Simulation summary

Formula & Symmetry & Case & Method & Remark & Result & measured \\
\hline
rhombohedral ordered Sn$_{0.5}$Ge$_{0.5}$Se$_{0.5}$Te$_{0.5}$ & #166 & R-3m configuration, 12% heteroatomic pairs & r2SCAN & - & density ρ 6.128 g/cm³; nearest-neighbor distance averaged over all atoms 2.956 angstrom; lattice parameter a 4.240 angstrom; cell parameter along the c axis 83.10 angstrom & - \\
trigonal VCrC & #162 & - & r2SCAN & - & density ρ 6.231 g/cm³; nearest-neighbor distance averaged over all atoms 1.977 angstrom; lattice parameter a 4.911 angstrom; cell parameter along the c axis 8.800 angstrom; average distance from the C site to its 6 nearest neighbors 1.983 angstrom & - \\
monoclinic Ba$_{3}$Ca$_{3}$CdAu$_{4}$ & #8 & - & PBEsol & - & density ρ 7.129 g/cm³; nearest-neighbor distance averaged over all atoms 3.073 angstrom; lattice parameter a 18.82 angstrom; cell length b 4.428 angstrom; cell parameter along the c axis 9.026 angstrom; cell angle beta (conventional cell) 117.4 ° & - \\
PbZn7O8 & P3m1 & - & r2SCAN & - & density ρ 6.444 g/cm³; nearest-neighbor distance averaged over all atoms 1.996 angstrom; lattice parameter a 6.619 angstrom; cell parameter along the c axis 5.385 angstrom; average distance from the Pb site to its 4 nearest neighbors 2.370 angstrom & - \\
monoclinic ordered Hg$_{0.6}$Zn$_{0.4}$Se$_{0.2}$Te$_{0.1}$S$_{0.7}$ & #6 & - & r2SCAN & - & density ρ 6.597 g/cm³; nearest-neighbor distance averaged over all atoms 2.461 angstrom; lattice parameter a 7.101 angstrom; cell length b 4.084 angstrom; cell parameter along the c axis 17.31 angstrom; cell angle beta (conventional cell) 97.92 ° & - \\
orthorhombic ZnWO$_{4}$ (zinc tungstate) & #30 & - & HSE06 & - & density ρ 7.763 g/cm³; nearest-neighbor distance averaged over all atoms 1.867 angstrom & ZnWO4 (P2/c): density 7.87 g/cm³ \\
tetragonal Mn$_{4}$Fe & #87 & - & r2SCAN & - & density ρ 8.321 g/cm³; nearest-neighbor distance averaged over all atoms 2.423 angstrom; lattice parameter a 6.081 angstrom; cell parameter along the c axis 2.975 angstrom; average distance from the Mn site to its 14 nearest neighbors 2.591 angstrom & - \\
monoclinic AgWP$_{2}$S$_{6}$ & #13 & - & r2SCAN+rVV10 & - & density ρ 4.557 g/cm³; nearest-neighbor distance averaged over all atoms 2.124 angstrom; lattice parameter a 6.634 angstrom; cell length b 11.00 angstrom; cell parameter along the c axis 5.639 angstrom; cell angle beta (conventional cell) 104.8 ° & - \\
cubic NiRhAl$_{2}$ & #225 & - & r2SCAN & - & density ρ 7.096 g/cm³; nearest-neighbor distance averaged over all atoms 2.540 angstrom; lattice parameter a 5.865 angstrom; average distance from the Rh site to its 8 nearest neighbors 2.540 angstrom & - \\
rhombohedral ordered Sn$_{0.5}$Ge$_{1.5}$Pb$_{5}$ & #160 & - & r2SCAN & - & density ρ 7.715 g/cm³; nearest-neighbor distance averaged over all atoms 2.834 angstrom; lattice parameter a 4.668 angstrom; cell parameter along the c axis 82.40 angstrom; average distance from the Pb site to its 4 nearest neighbors 2.927 angstrom & - \\
orthorhombic GaSF & #38 & - & HSE06+D3 & - & density ρ 3.260 g/cm³; nearest-neighbor distance averaged over all atoms 1.898 angstrom; lattice parameter a 3.577 angstrom; cell length b 5.949 angstrom; d$_{avg}$ (Ga site to first-shell neighbours) 1.758 angstrom & - \\
Ca3GeO5 & I4/mcm & - & r2SCAN & - & density ρ 3.924 g/cm³; nearest-neighbor distance averaged over all atoms 2.040 angstrom; lattice parameter a 6.487 angstrom; cell parameter along the c axis 10.97 angstrom & Ca3GeO5 (triclinic, P-1): density 3.55 g/cm³ \\
elpasolite K$_{2}$LiAlH$_{6}$ & - & - & HSE06 & - & density ρ 1.663 g/cm³; nearest-neighbor distance averaged over all atoms 2.008 angstrom; lattice parameter a 7.786 angstrom; average distance from the K site to its 12 nearest neighbors 2.758 angstrom & K2LiAlH6 (R-3m): density 1.571 g/cm³ \\
tetragonal Ru$_{13}$Ir$_{3}$ & #123 & - & r2SCAN & - & density ρ 13.73 g/cm³; nearest-neighbor distance averaged over all atoms 2.660 angstrom; lattice parameter a 6.488 angstrom; cell parameter along the c axis 5.431 angstrom; d$_{avg}$ (Ru site to first-shell neighbours) 2.792 angstrom & - \\
tetragonal Pu$_{2}$Pt$_{2}$Ge & #127 & - & PBEsol & not the ground state & density ρ 15.45 g/cm³; nearest-neighbor distance averaged over all atoms 2.765 angstrom; lattice parameter a 7.300 angstrom; cell parameter along the c axis 3.835 angstrom; average distance from the Ge site to its 4 nearest neighbors 2.855 angstrom & - \\
Hg3Mn4S3Te4 & R3m & - & r2SCAN & - & density ρ 5.803 g/cm³; nearest-neighbor distance averaged over all atoms 2.602 angstrom; lattice parameter a 4.353 angstrom; cell parameter along the c axis 74.72 angstrom; average distance from the Mn site to its 4 nearest neighbors 2.632 angstrom & - \\
AgSn & P63/mmc & - & r2SCAN & - & density ρ 8.131 g/cm³; nearest-neighbor distance averaged over all atoms 2.838 angstrom; lattice parameter a 4.377 angstrom; cell parameter along the c axis 5.578 angstrom; smallest separation between any tin atom and another atom 2.886 angstrom & - \\
monoclinic C$_{8}$H$_{8}$As$_{2}$Se$_{2}$ & #15 & P = 3 GPa & rVV10 & - & density ρ 2.865 g/cm³; nearest-neighbor distance averaged over all atoms 1.277 angstrom; d$_{avg}$ (As site to first-shell neighbours) 1.843 angstrom & - \\
tetragonal Ta$_{3}$Cr$_{2}$ & #139 & - & r2SCAN & - & density ρ 14.00 g/cm³; nearest-neighbor distance averaged over all atoms 2.656 angstrom; lattice parameter a 3.112 angstrom; cell parameter along the c axis 15.84 angstrom; d$_{avg}$ (Ta site to first-shell neighbours) 2.873 angstrom & - \\
orthorhombic W$_{3}$SiC & #63 & - & PBEsol & - & density ρ 15.10 g/cm³; nearest-neighbor distance averaged over all atoms 2.182 angstrom; lattice parameter a 3.032 angstrom; cell length b 10.76 angstrom; cell parameter along the c axis 7.973 angstrom; average distance from the W site to its 2 nearest neighbors 2.095 angstrom & - \\
Ti2Mn2Rh2AlGe & P-4m2 & - & PBEsol & - & density ρ 8.162 g/cm³; nearest-neighbor distance averaged over all atoms 2.556 angstrom; lattice parameter a 4.189 angstrom; cell parameter along the c axis 5.924 angstrom; average distance from the Rh site to its 8 nearest neighbors 2.565 angstrom & - \\
monoclinic TiMoReSe$_{6}$ & #8 & - & r2SCAN+rVV10 & - & density ρ 7.117 g/cm³; nearest-neighbor distance averaged over all atoms 2.519 angstrom; lattice parameter a 16.16 angstrom; cell length b 3.337 angstrom; cell parameter along the c axis 7.495 angstrom; cell angle beta (conventional cell) 111.8 ° & - \\
MgCdCu4O6 & Pmm2 & - & r2SCAN & - & density ρ 6.256 g/cm³; nearest-neighbor distance averaged over all atoms 1.944 angstrom; lattice parameter a 4.000 angstrom; cell length b 9.795 angstrom; cell parameter along the c axis 3.299 angstrom; average distance from the Mg site to its 6 nearest neighbors 2.129 angstrom & - \\
Ag2Se3 & Immm & - & r2SCAN & - & density ρ 6.630 g/cm³; nearest-neighbor distance averaged over all atoms 2.653 angstrom; lattice parameter a 2.941 angstrom; cell length b 8.508 angstrom; cell parameter along the c axis 9.062 angstrom; d$_{avg}$ (Se site to first-shell neighbours) 2.742 angstrom & - \\
rhombohedral TaVCo$_{3}$Cu & #160 & - & r2SCAN & doubtful: the cells may be in different spin or electronic states, so their differences needn't come from the stated change & density ρ 10.88 g/cm³; nearest-neighbor distance averaged over all atoms 2.419 angstrom; lattice parameter a 4.716 angstrom; cell parameter along the c axis 11.22 angstrom; average distance from the V site to its 16 nearest neighbors 2.771 angstrom & - \\
GeZnSi2O6 & P3m1, no. 156 & - & r2SCAN & - & density ρ 4.719 g/cm³; nearest-neighbor distance averaged over all atoms 1.812 angstrom; lattice parameter a 3.134 angstrom; cell parameter along the c axis 12.00 angstrom; average distance from the Ge site to its 6 nearest neighbors 2.304 angstrom & - \\
tetragonal Zr$_{4}$RuNi & #123 & - & r2SCAN & - & density ρ 7.732 g/cm³; nearest-neighbor distance averaged over all atoms 2.811 angstrom; lattice parameter a 3.263 angstrom; cell parameter along the c axis 10.58 angstrom; average distance from the Ni site to its 8 nearest neighbors 2.798 angstrom & - \\
orthorhombic W$_{2}$IrRh$_{3}$Al$_{2}$ & #38 & - & r2SCAN & - & density ρ 13.73 g/cm³; nearest-neighbor distance averaged over all atoms 2.604 angstrom & - \\
rhombohedral VTa$_{2}$SiC$_{4}$ & #160 & - & r2SCAN & - & density ρ 10.12 g/cm³; nearest-neighbor distance averaged over all atoms 2.113 angstrom; lattice parameter a 3.033 angstrom; cell parameter along the c axis 30.22 angstrom; average distance from the V site to its 6 nearest neighbors 2.145 angstrom & - \\
Ru3Ni7 & C2/m & - & r2SCAN & - & density ρ 10.11 g/cm³; nearest-neighbor distance averaged over all atoms 2.512 angstrom; lattice parameter a 13.00 angstrom; cell length b 3.585 angstrom; cell parameter along the c axis 5.114 angstrom; cell angle beta (conventional cell) 100.2 ° & - \\
trigonal Fe$_{3}$CoPdCu & #156 & - & PBEsol & - & density ρ 9.290 g/cm³; nearest-neighbor distance averaged over all atoms 2.393 angstrom; lattice parameter a 4.033 angstrom; cell parameter along the c axis 5.032 angstrom; average distance from the Cu site to its 11 nearest neighbors 2.562 angstrom & - \\
orthorhombic Pb$_{3}$SnS$_{4}$ & #51 & - & r2SCAN & - & density ρ 6.807 g/cm³; nearest-neighbor distance averaged over all atoms 2.845 angstrom; lattice parameter a 5.937 angstrom; cell length b 5.932 angstrom; cell parameter along the c axis 12.03 angstrom & - \\